Sc3MoO6 (space group R-3) was studied in HSE06, where its heat of formation equals -3.2 eV per atom. Within r2SCAN, TaZnAl (space group Amm2, No. 38) is found to have a G of 118 GPa and an elastic modulus (E) of 287 GPa. Within r2SCAN, Zn2GeSe4 (space group I-42m) is found to have a bulk elastic modulus of 41 GPa. Within Boltzmann equation in PBEsol, Cd4ZnTe5 (space group R3m) (temperature: 300) is found to have an average lattice thermal conductivity at 300 K from the Boltzmann transport equation (PBEsol) of 3.86 W/(m·K), a phonon thermal conductivity κ_ph in the direction where it is lowest, from the Boltzmann equation with the PBEsol functional at 300 K of 3.69 W/(m·K), a lattice thermal conductivity anisotropy κ_max/κ_min at 300 K (PBEsol, BTE) of 1.07, an average phonon linewidth-to-frequency ratio at 300 K from the Boltzmann transport equation with PBEsol of 2.21 % and a coherence fraction κ_C/κ_L at 300 K (PBEsol, BTE) of 2.83 %. Ge₅Te₆(101̄) (space group C2/m, No. 12) was studied in r2SCAN+D4, where its E_vac − E_F equals 4.9 eV. matlockite-type GdOCl was studied in HSE06, where its theoretical band gap equals 6.2 eV. Within r2SCAN, the (10-11) surface of LaCo2Ga9 (space group P6/mmm) (no spin) is found to have an E_vac − E_F of 3.8 eV. PbSc₂Te₄(100) (space group C2/m, No. 12) was studied in r2SCAN+rVV10, where its ionisation energy equals 4.3 eV.